Computed values

Mo₂N(001) slab (β phase, Mo/N termination) with Mo(NH)F₆ adsorbed by rev-vdW-DF2 (remark: some starts fell apart, so it may be short-lived) => d_min(F–Mo), adsorbate F to surface Mo 2.00 Å, d_min(N–Mo), adsorbate N to surface Mo 2.02 Å, d_max(Mo-F) within the adsorbate 2.21 Å, d(Mo–N) in the adsorbate 1.99 Å, d(N–H) in the adsorbate 1.03 Å
MoF₆(ads) on clean Mo(110), molecularly adsorbed at 0.89 per nm² by rev-vdW-DF2 (remark: at best metastable, as a reacted form is lower in r2SCAN+rVV10) => d_min(F_ads-Mo_surf) 2.05 Å